First-principles data

## substrate-free ZrO2 film with a thickness of 5 cation layers, cut parallel to the (111) plane of the polar Pca21 crystal, polar axis: c, adsorbed H2O: 1 per face, cell area: 46 Å²
r2SCAN+rVV10 results
remark: not checked against measurements; it may have no barrier to the lower form; only metastable
d_avg(OH–cation) for 1-coordinate OH at the negative polar surface: 2.02 Å
mean Bader charge on OH bonded to 1 cation at the negative polar face: -0.64 e
average bond length of OH coordinated to 2 cations on the negatively polarized surface: 2.16 Å
average Bader charge of OH coordinated to 2 cations on the negatively polarized surface: -0.68 e

## substrate-free Hf0.5Zr0.5O2 film 5 cation layers thick, cut parallel to the (111) plane of the monoclinic P21/c crystal, alternating Hf and Zr planes, 1 H2O adsorbed per 49 Å² cell on each surface
r2SCAN+rVV10 results
remark: not checked against measurements; sensitive to the arrangement of H
mean bond distance of OH attached to 1 cation on the side with the higher vacuum level: 2.05 Å
average Bader charge of OH bonded to 1 cation on the surface with the higher vacuum level: -0.66 e
avg. bond length of OH bound to 2 cations (higher-E_vac face): 2.12 Å
mean Bader charge on OH coordinated to 2 cations on the higher-vacuum-level side: -0.67 e